GST225 in P3m1 by r2SCAN+rVV10 -> ΔH_f -0.08 eV per atom [measured: Ge2Sb2Te5 (layered tetradymite-like, P-3m1): formation enthalpy = -96.16 kJ/mol (298 K, silver-saturated, extrapolated from 455-505 K, EMF of galvanic cells)]